formula	symmetry	system	theory	remark	substitution energy [eV]
orthorhombic LiB6C	Amm2	beryllium on the lithium site, 1 in 8	r²SCAN+D3(BJ)-ATM	-	2.64
YCr2O6	P-31m	Mn substituting for Cr, 1 in 6	PBEsol	-	0.61
tetragonal silver copper titanium sulfide Ag2CuTiS4	I-42m	chromium on the titanium site, 1 in 4	SevenNet-l3i5 (machine-learned potential)	-	2.05
tetragonal titanium vanadium oxide TiVO4	I4_1md	arsenic on the oxygen site (next to 1 Ti and 2 V), 1 in 24	r2SCAN	-	5.65
rhombohedral tin sulfide SnS2	R-3m	scandium on the tin site (site 2 of 2), 1 in 12	HSE06+D3(BJ)	doubtful: it includes the strain energy of another functional's geometry	-2.21
delafossite ScCuO2	R-3m	iron on the copper site, 1 in 7	PBEsol	doubtful: the run may have ended in a false, metastable or unconverged electronic or spin state	0.89
orthorhombic Y-Ag-Al compound YAg2Al2	Cmme	indium on the aluminum site (5-fold site), 1 in 12	PET-MAD-S 1.6 (machine-learned potential)	-	0.13
tetragonal scandium zirconium phosphide ScZrP2	P4/mmm	antimony on the phosphorus site (next to 2 Sc and 4 Zr), 1 in 16	PET-OMAD-S (machine-learned potential)	-	1.99
trigonal ZrTa2SiC4	P3m1	hafnium on the zirconium site, 1 in 4	r2SCAN	-	-0.11
monoclinic Ga3Al3N5P	Cm	carbon on the nitrogen site (site 1 of 5), 1 in 15	PBEsol	-	1.94
tetragonal strontium magnesium iridium germanide Sr2MgIr4Ge3	P-4m2	zinc on the magnesium site, 1 in 4	PBEsol	-	0.06
AsS2	P21	Ga substituting for S (site 3 of 8), 1 in 16	OFR2	doubtful: it includes the strain energy of another functional's geometry	0.65